Task: estimate the rev-vdW-DF2 result for dissociation of adsorbed Al(CH3) into Al* and CH3* on Al/Co-terminated CoAl(110).
Answer: r(Al···C) of the scissile bond in the transition structure 2.38 angstrom, magnitude of the TS imaginary frequency with the slab atoms held fixed 174 1/cm, q_Bader(ads) at the TS 0.43 e and zero-point energy contribution to the forward activation barrier -0.05 eV

Task: estimate the r²SCAN+rVV10 result for the band of the Si-N stretch of N bonded to two C and two Si (mixed with the N-C stretch of CH2 bonded to C and N; one mode per cell) at the reacting site after the step Hf(NEtMe)4 → Hf(NEtMe)3* + NEtMe* on bare α-quartz SiO2(0001), closed by siloxane bridges (cell covering 1.4 square nanometres) (remark: such values missed their lab check in r2SCAN+rVV10; the product may have lower forms; less sure, as it couples to atoms that were held).
Answer: harmonic vibrational wavenumber ν̃ 766 1/cm